Calculated properties

We ran SOGGA on CoCuAg8 (Cmmm) (remark: not the ground state) and found that its density of states within about 0.2 eV of the Fermi level is 0.568 states/eV per atom, its spin polarisation near the Fermi level is -55.88 % and its largest spin moment on one atom is 1.612 μB. We ran HSE12 on rhombohedral F<sub>6</sub>OsRb (R-3m) and found that its elastic constant C44 is 4.64 GPa, its largest spin moment on one atom is 1.748 μB, its Poisson's ratio (Hill average) is 0.303, its longitudinal speed of sound in a polycrystal is 2.158 km/s, its transverse speed of sound in a polycrystal is 1.147 km/s and its elastic Debye temperature is 146.8 K. We ran r²SCAN on rhombohedral In<sub>4</sub>P<sub>4</sub>SZn (R3m) and found that its lowest optical phonon at the zone centre (negative if imaginary) is 38.94 cm⁻¹, its mean lattice thermal conductivity at 300 K is 9.549 W/(m K), its lattice thermal conductivity across the c axis at 300 K is 9.491 W/(m K) and its mean lattice thermal conductivity at 300 K with a single isotope of each element is 9.635 W/(m K). When rhombohedral GeSe<sub>3</sub>Zn (R-3) is calculated with r²SCAN, the volume is 23.4 Å³ per atom. We ran r²SCAN on tetragonal Bi<sub>4</sub>Cs<sub>3</sub>Mg<sub>4</sub>Rb (I4mm) and found that its volume is 38.1 Å³ per atom. When monoclinic In<sub>5</sub>O<sub>9</sub>Y (Cm) is calculated with r2SCAN+D3(BJ)-ATM (remark: doubtful: it includes the strain energy of another functional's geometry), the formation energy is -2.14 eV per atom. We ran r2SCANh on tetragonal CaS<sub>2</sub>Sr (P4/mmm) (-1.5% biaxial strain in the (001) plane) and found that its calculated band gap is 3.39 eV. We ran GGA-PBEsol on monoclinic Mg<sub>6</sub>NbPb<sub>3</sub>Ti<sub>2</sub> (C2/m) and found that its longitudinal speed of sound in a polycrystal is 4.459 km/s, its transverse speed of sound in a polycrystal is 2.615 km/s and its elastic Debye temperature is 317.1 K.